{"compound": "InAu5Sb2", "space_group": "P2_1/m", "system": "substitutional Cd impurity at the In site (Cd_{In}), 1 in 4", "method": "SOGGA", "near-Fermi-level density of states (DOS, window half-width ≈ 0.4 eV) [states/eV per atom]": 0.367}
{"compound": "HfTaVSi6", "space_group": "P2", "method": "WC", "near-Fermi-level density of states (DOS, window half-width ≈ 0.4 eV) [states/eV per atom]": 0.293}
{"compound": "Sr2Sc2Bi2S", "space_group": "I4/mmm", "system": "neutral antisite Sr on the Bi sublattice (Sr_{Bi}), 35-atom cell", "method": "HSE06", "near-Fermi-level density of states (DOS, window half-width ≈ 0.4 eV) [states/eV per atom]": 0.798}
{"compound": "TiAl3-type VPt3", "system": "substitutional Cu impurity at the Pt site (Cu_{Pt}) (site 2 of 2), 1 in 24", "method": "r²SCAN+rVV10", "near-Fermi-level density of states (DOS, window half-width ≈ 0.4 eV) [states/eV per atom]": 0.807, "spin polarization near the Fermi level [%]": 37.35, "net spin magnetisation per cell [μ_B]": 8.253, "largest local magnetic moment (spin contribution) [μ_B]": 1.370}
{"compound": "Ru2NiAg", "space_group": "Cmmm", "system": "Cu substituting for Ag, 1 in 9", "method": "HSE06", "near-Fermi-level density of states (DOS, window half-width ≈ 0.4 eV) [states/eV per atom]": 0.788}
{"compound": "Ta6VRu", "space_group": "I4/mmm", "system": "substitutional Mo impurity at the vanadium site (Mo_{V}), 1 in 4", "method": "r²SCAN", "near-Fermi-level density of states (DOS, window half-width ≈ 0.4 eV) [states/eV per atom]": 0.864}
{"compound": "ZrTi2MoN2", "space_group": "P2/m", "system": "substitutional B impurity at the N site (B_{N}) (next to 4 Ti and 2 Zr), 1 in 8", "method": "HSEsol", "near-Fermi-level density of states (DOS, window half-width ≈ 0.4 eV) [states/eV per atom]": 0.395}
{"compound": "MgScPd4Sn2", "space_group": "R-3m", "system": "neutral antisite Mg on the Sc sublattice (Mg_{Sc}), 32-atom cell", "method": "PBEsol", "near-Fermi-level density of states (DOS, window half-width ≈ 0.4 eV) [states/eV per atom]": 0.406}